DFT results

| compound | case | theory | remark | core-level Hf 4f binding-energy shift (relative to the perfect crystal) [eV] | initial-state part of the Hf 4f shift (relative to the perfect crystal) [eV] | final-state (screening) part of the Hf 4f shift (relative to the perfect crystal) [eV] |
|---|---|---|---|---|---|---|
| hafnon (HfSiO4) | (Ti_{Hf}–V_{Hf}) defect complex, charge 0, atom: Hf with 7 O at 1.96 to 2.23 Å, 3.7 Å from the defect | r2SCAN ΔSCF | such values missed their lab check, which had only other elements; the frozen core may make Hf's shifts 10 to 20% too large | -0.28 | -0.35 | 0.07 |